Simulation summary

formula; symmetry; system; experiment; method; remark; surface energy [J/m²]
FeNiSi2; P21; (100) surface, 13.4 Å film; -; DFT (PBE); doubtful; 1.57
ε-TaN(10-10) surface; P-62m; slab thickness = 10.6 Å; -; r2SCAN meta-GGA; doubtful: it includes the strain energy of another functional's geometry; 3.55
AlGaP2(11-20) surface; R3m; slab thickness = 5.8 Å; -; RPBE; -; 0.80
rock-salt CdO(001) surface; -; slab thickness = 18.8 Å; CdO (Fm-3m): mean surface energy 0.5 J/m² (rough surface enthalpy from heat of dissolution of powder, heat of solution calorimetry); DFT (PBEsol); -; 0.68
NiCdSe2(11-20) surface; R3m; slab thickness = 8.2 Å; -; PET-OMat-S (machine-learned potential); -; 0.25
TiZrSi2(010) surface; Pmc21; slab thickness = 5.1 Å; -; SevenNet-0 (machine-learned potential); -; 1.93
IrCoSi4(101) surface; P4/mmm; slab thickness = 6.4 Å; -; vdW-DF; doubtful: it includes the strain energy of another functional's geometry; 1.07
ZnSe(110) surface; -; slab thickness = 10.0 Å; surface energy 0.6 J/m² ((110) face, fracture energy, fracture experiments); PET-OMat-S (machine-learned potential); -; 0.31